Simulation summary

| compound | case | functional | harmonic mean of the directional hole effective masses [mₑ] | E$_{strained}$ − E$_{unstrained}$ [meV atom⁻¹] | shear stress [GPa] |
|---|---|---|---|---|---|
| Ruddlesden–Popper Ba$_{3}$Zr$_{2}$O$_{7}$ | applied [110]–[001] shear of +3% | optB88-vdW | 1.369 | 2.467 | 1.708 |